DFT results

Compound, Space group, Method, Energy of a vacancy of Te in a face [eV]
BiGeTe3, "P-31m, #162", r2SCAN+rVV10, 1.21